Computed values

r²SCAN+U predicts that Ti$_{2}$NbO$_{5}$ in C2 has a maximum local magnetic moment of 0.64 μ_B and a volume magnetization μ$_{0M}$ of 0.00 T.